2H-silver gallate (space group #194) / PET-OMAD-S (machine-learned potential) / directionally averaged lattice thermal conductivity κL at room temperature 19.85 W/(m·K) / in-plane (⊥ c) lattice thermal conductivity at room temperature 19.10 W/(m·K) / c-axis lattice thermal conductivity at room temperature 21.34 W/(m·K) / Tr(κL)/3 at room temperature with zero isotopic mass variance 20.09 W/(m·K)
AlBNAs (space group #160), +2.4% biaxial strain in the (10-10) plane, other dimensions held / r2SCAN / average nearest-neighbor distance 1.812 Å / shortest As–neighbor distance in the first coordination shell 2.058 Å / longest As–neighbour distance in the first coordination sphere 2.080 Å
potassium iodide (KI) (space group #225) / PBE / Hill-averaged shear modulus GH 5.66 GPa / isotropic Young's modulus in the Voigt–Reuss–Hill (VRH) scheme 14.41 GPa / stiffness matrix element C11 24.17 GPa / stiffness matrix element C12 3.87 GPa / stiffness matrix element C44 3.74 GPa; vs expt.: shear modulus 6.21 GPa, Young's modulus 14 GPa, C11 27 GPa (single crystal, 298 K), C12 4.5 GPa (NaCl type, single crystal, 298 K), C44 3.64 GPa (cubic, single crystal, 300 K)
ordered Mg0.5Cd0.5O (space group #123) / LDA / theoretical band-gap energy 0.4 eV